DFT results

r²SCAN+rVV10 predicts that NpS₄Sr₂ (Pbam) has a total magnetic moment per atom of 0.0 Bohr magnetons per atom.
GGA-PBEsol gives SRO (R-3c) a spin-resolved plasma frequency (majority channel) of 0.70 eV, a majority-spin density of states at the Fermi level of 0.094 per eV per atom, a majority-spin electron–phonon coupling constant λ of 0.18, a majority-spin transport electron-phonon coupling constant of 0.17, a ħω_p (minority spin) of 2.8 eV and a Fermi-level DOS of minority-spin electrons of 0.24 per eV per atom.
r²SCAN+rVV10 with HSE06 band edges gives manganese substituting for zinc in ordered Cd₀.₇₅Zn₀.₂₅Se (P-43m) (at the defect's most favorable μ limit) a midgap formation energy of 0.04 eV.
HSE06 + spin-orbit coupling gives electrons in 6R-CaSi2 (R-3m) a thermopower at 300 K for a doping level of 1e+21 cm⁻³ of -7 uV/K.
r²SCAN with HSE06's shift gives amorphous Sb40Ge28Te32 (remark: a learned potential made the glass; this method failed a lab check: Tauc gap, between like materials) a theoretical optical gap E_opt from Tauc extrapolation of 0.205 eV.
r²SCAN with HSE06 band edges gives the niobium self-interstitial in monoclinic aluminum niobate a zero-phonon line for electron capture in charge state +4 of 2.48 eV.
r²SCAN gives Sr2FeSnO6 (P4/mmm) a Curie–Weiss temperature of 625 K.
r²SCAN predicts that the 197Au Mössbauer spectrum of Au₂Mg₃Rh (P4/mmm) has an Au quadrupole splitting of -0.69 mm/s, an EFG V_zz (Au) of -6.50 ×10²¹ V/m² and an electric field gradient asymmetry η at the gold nucleus of 0.00.
r²SCAN + spin-orbit coupling predicts that Mn₂Pt₃Rh₃ (Pmmm) has an orbital moment μ_L of Mn for spins parallel to the c axis of 0.032 μ_B and a μ_orb of Mn (spins ∥ a) of 0.032 μ_B.
r²SCAN+rVV10 gives P63/mcm Ti5Si3(10-11) on R-3m CuRhO2(10-14) an interface dipole barrier of -1.78 eV.
r²SCAN + spin-orbit coupling gives conduction electrons in LaPPd (P6₃/mmc) (remark: The undoped crystal's own electrons and holes change the coefficient by 10 μV/K or more up to 10²¹ per cm³ at 300 K, up to 10²¹ at 600 K and up to 10²¹ at 900 K, and the second set's often at heavier doping and lower temperature too. Those values hang on the overlap, and on giving electrons and holes the same relaxation time. r2SCAN can close a real gap. HSE06 gives these bands no gap) a thermopower at 600 K for a doping level of 1e+18 cm⁻³ of -6 uV/K and a thermopower at 600 K for a doping level of 1e+20 cm⁻³ of -8 uV/K.
r²SCAN predicts that Nb₂Ni₃Si (R-3m) has a magnon stiffness of 627 meV Å² and a magnetic exchange stiffness (A_ex) of 9.2 pJ/m.
r²SCAN+rVV10 with HSE06 band edges predicts that the CdZnTe₂(001) [zincblende (100)]/rhombohedral germanium telluride (11-20) heterojunction (remark: this method missed its lab check) has a band offset VBM(CdZnTe₂) − VBM(GeTe) of -0.20 eV.
r²SCAN + spin-orbit coupling predicts that Au₂MnPt₅ (I4/mmm) has an anisotropy constant K of 3.25 MJ/m³, a magnetocrystalline anisotropy (MCA) of 2.5 meV per magnetic atom and a magnetocrystalline anisotropy field μ₀H_A of 16 T.
r²SCAN + spin-orbit coupling gives electrons in Y2BeO4 (Pnma) a thermopower at 300 K for a doping level of 1e+21 cm⁻³ of -25 uV/K.
r²SCAN gives TaV2Fe3 (P4/mmm) a magnon stiffness of 1670 meV Å² and a magnetic exchange stiffness (A_ex) of 25 pJ/m.